Calculated properties

compound, space group, system, method, remark, result
TlCuSiTe4, I-4, -, r2SCAN+rVV10, -, calculated band gap 0.10 eV
"Si: silicon with 3 N and 1 Si added, in charge state +1, structure 004d60", -, -, r2SCAN meta-GGA, -, energy from the start -1.40 eV
Th2N2Te, "I4/mmm, no. 139", -, r2SCAN meta-GGA, -, net moment 0.00 μB/atom
Pd4Pb, I4/m, -, r2SCAN meta-GGA, -, density 12.82 g/cm³; energy above competing phases 18 meV/atom; cohesive energy 4.08 eV/atom; states at Fermi level 0.49 per eV per atom
NaMgSbO4, P1, "element: Na, temperature: 600, vacancies: 2", "PET-MAD corrected by r2SCAN, by classical dynamics", -, "activation energy of Na's diffusion with 2% of its sites empty, in dynamics under a potential corrected by DFT 0.37 eV"
cesium iridium phosphide (CsIr2P2), "I4/mmm, no. 139", "(001) surface, different surface termination", r2SCAN+rVV10, -, surface energy 0.76 J/m2
potassium nickel phosphide (K2NiP), "Cmcm, no. 63", (100) surface, r2SCAN meta-GGA, -, surface energy 0.28 J/m2
thallium chloride (TlCl3), "Pnnm, no. 58", (103) surface, r2SCAN+rVV10, -, ionization energy 8.30 eV
half-Heusler PtHfGe, -, (111) surface, r2SCAN+rVV10, -, semilocal ionisation energy 4.46 eV; semilocal electron affinity 3.17 eV
lutetium osmium beryllium carbide (LuOs2BeC), "Cmcm, no. 63", -, r2SCAN meta-GGA, -, net moment 0.00 μB/atom
HgSeSO7, P21, -, HSE06+D3, -, volume 15.3 Å³/atom
platinum gallium telluride (Pt3GaTe2), "P6_3/mmc, no. 194", -, r2SCAN meta-GGA, -, density 11.75 g/cm³; energy above competing phases 153 meV/atom; cohesive energy 4.42 eV/atom; states at Fermi level 0.50 per eV per atom
Gd2GeCl2, "P-3m1, no. 164", -, r2SCAN+rVV10, -, volume 26.8 Å³/atom
"SiO2: α-quartz with 3 Ge and 1 O added, and 3 Si removed, in charge state −2, structure fd4b5b", -, -, PBEsol, -, energy from the start -1.23 eV
"+0%-strained GaN channel containing indium in plane 2, under an 11 ML aluminum nitride barrier capped with TiC", -, -, DFT (PBEsol), planes in order from the GaN, sheet density 14.8 10¹²/cm²; mean barrier height 2.12 eV; least buckling of a nitride plane 0.57 Å; depth of the electron gas 3.67 Å; subband splitting 0.819 eV
antiperovskite SnBa3O, "Pm-3m, no. 221", (100) surface, DFT (PBE), -, surface energy 0.55 J/m2